Calculated properties

HfFeGa5 (P4/mmm), -1.2% uniaxial strain along [100] / DFT-r2SCAN / lowest ω_opt(Γ) (< 0 if imaginary): 99.27 cm^-1
potassium aluminate (C2) / DFT-r2SCAN / lowest ω_opt(Γ) (< 0 if imaginary): 53.84 cm^-1 / orientationally averaged electronic relative permittivity εr,∞: 2.183 / directionally averaged long-wavelength refractive index: 1.478; vs experiment: KAlO2 (cubic, Fd-3m): refractive index = 1.603 (single crystal, at 589 nm)
In2PbBr2I2 (C2/m), +0.8% biaxial strain in the (100) plane / DFT-r2SCAN / lowest ω_opt(Γ) (< 0 if imaginary): 23.11 cm^-1 / orientationally averaged electronic relative permittivity εr,∞: 5.846 / directionally averaged long-wavelength refractive index: 2.418
NiAs-type SnCu, +2% biaxial strain in the (0001) plane, other dimensions held / HISS / lowest ω_opt(Γ) (< 0 if imaginary): 87.07 cm^-1